{"compound": "K2TlYCl6", "space_group": "No. 14", "method": "r2SCAN+rVV10", "principal EFG component Vzz at the Y site [×10²¹ V/m²]": 1.08, "η of the EFG at Y": 0.78}